Calculated properties

According to B3LYP-D4/C-PCM, the first transition state in the aqueous cleavage of the Si-N bond of SiCl(OH)2-NHSiH3 (a cluster model of nitride with leftover Cl) by HF with H3O⁺ (3 further explicit waters, etchant at 1 mol/L, its parts already together, associative path; at this point: Si-F forms) has a Si-N distance (bond to the leaving group) of 1.854 Å, a magnitude of the imaginary frequency of 150 cm-1, a Si-F distance (forming bond) of 2.480 Å and an angle between the forming bond and the bond to the leaving group of 174 degrees.

According to B3LYP-D4/C-PCM, the first transition state in the aqueous cleavage of the Si-N bond of SiF3-N(SiH3)2 (a cluster model of silicon nitride) by water (helped by HF) (3 further explicit waters, etchant at 1 mol/L, associative path; at this point: Si-F forms and H transfer) has a Si-N distance (bond to the leaving group) of 1.683 Å, a magnitude of the imaginary frequency of 113 cm-1, a Si-F distance (forming bond) of 2.527 Å and an angle between the forming bond and the bond to the leaving group of 81 degrees.

According to B3LYP-D4/C-PCM, the second intermediate in the aqueous cleavage of the Si-N bond of Si(NH2)2F-NHSiH3 (a cluster model of silicon nitride) by water (no further explicit waters, etchant at 1 mol/L, associative path; at this point: adduct) has a Si-N distance (bond to the leaving group) of 2.050 Å, a Si-O distance (new bond) of 1.580 Å and an angle between the new bond and the bond to the leaving group of 93 degrees.

According to B3LYP-D4/C-PCM, the second transition state in the aqueous cleavage of the Si-N bond of SiH(NH2)2-NHSiH3 (a cluster model of hydrogen-rich nitride or polysilazane) by H3PO4 (3 further explicit waters, etchant at 1 mol/L, associative path; at this point: 2 H transfers) has a Si-N distance (bond to the leaving group) of 1.729 Å and a magnitude of the imaginary frequency of 562 cm-1.

At the B3LYP-D4/C-PCM level, the first intermediate in the aqueous cleavage of the Si-N bond of Si(OH)3-NHSiH3 (a cluster model of silicon nitride) by water (helped by acetic acid) (3 further explicit waters, etchant at 1 mol/L, associative path; at this point: adduct) shows a Si-N distance (bond to the leaving group) of 1.971 Å.

According to B3LYP-D4/C-PCM, the fifth transition state in the aqueous cleavage of the Si-N bond of Si(NH2)3-NHSiH3 (a cluster model of silicon nitride) by two HF (3 further explicit waters, etchant at 1 mol/L, its parts already together, associative path; at this point: H transfer) has a Si-N distance (bond to the leaving group) of 1.955 Å and a magnitude of the imaginary frequency of 1035 cm-1.

At the B3LYP-D4/C-PCM level, the third intermediate in the aqueous cleavage of the Si-N bond of Si(NH2)2(OH)-NHSiH3 (a cluster model of silicon nitride) by NH3 (3 further explicit waters, etchant at 1 mol/L, associative path; at this point: adduct) shows a Si-N distance (bond to the leaving group) of 2.053 Å.

According to ωB97X-D3(BJ), the transition state of the gas-phase reaction HN(CH3)2 + SiF(OSiH3)3 → HF + Si(OSiH3)3(N(CH3)2) (singlet path; second reactant: a molecular model of a fluoride; surface modeled: silica) has a Si-N distance (forming bond) of 1.82 Å and a Si-N Mayer bond order (forming bond) of 0.88.

At the B3LYP-D4/C-PCM level, the second transition state in the aqueous cleavage of the Si-N bond of Si(NHSiH3)3-NH2 (a cluster model of silicon nitride) by water (3 further explicit waters, in pure water, associative path; at this point: Si-N breaks) shows a Si-N distance (bond to the leaving group) of 2.507 Å and a magnitude of the imaginary frequency of 106 cm-1.

At the B3LYP-D4/C-PCM level, the second transition state in the aqueous cleavage of the Si-N bond of Si(OSi(OH)3)(OH)2-NHSiH3 (a cluster model of nitride with silica on it) by acid hydrolysis with H3O⁺ (3 further explicit waters, etchant at 1 mol/L, associative path; at this point: H transfer) shows a Si-N distance (bond to the leaving group) of 1.970 Å and a magnitude of the imaginary frequency of 538 cm-1.

According to B3LYP-D4/C-PCM, the second transition state in the aqueous cleavage of the Si-N bond of Si(OH)3-NHSiH3 (a cluster model of silicon nitride) by water (helped by NH4⁺) (3 further explicit waters, etchant at 1 mol/L, associative path; at this point: 2 H transfers) has a Si-N distance (bond to the leaving group) of 1.962 Å and a magnitude of the imaginary frequency of 1018 cm-1.

At the B3LYP-D4/C-PCM level, the second transition state in the aqueous cleavage of the Si-N bond of Si(OH)-NH at a corner of the cage Si4(NH)6, whose other corners bear H (a cluster model of silicon nitride) by H3PO4 (3 further explicit waters, etchant at 1 mol/L, associative path; at this point: Si-N breaks) shows a Si-N distance (bond to the leaving group) of 2.377 Å and a magnitude of the imaginary frequency of 103 cm-1.

At the B3LYP-D4/C-PCM level, the fifth intermediate in the aqueous cleavage of the Si-N bond of Si(NH2)3-NH2 (a cluster model of silicon nitride) by water (helped by HF) (3 further explicit waters, etchant at 1 mol/L, associative path; at this point: adduct) shows a Si-N distance (bond to the leaving group) of 1.982 Å, a Si-O distance (new bond) of 1.664 Å and an angle between the new bond and the bond to the leaving group of 86 degrees.

At the B3LYP-D4/C-PCM level, the fourth intermediate in the aqueous cleavage of the Si-N bond of Si(NH2)F2-NH2 (a cluster model of silicon nitride) by H3PO4 (3 further explicit waters, etchant at 1 mol/L, associative path; at this point: adduct) shows a Si-N distance (bond to the leaving group) of 1.901 Å, a Si-O distance (new bond) of 1.633 Å and an angle between the new bond and the bond to the leaving group of 90 degrees.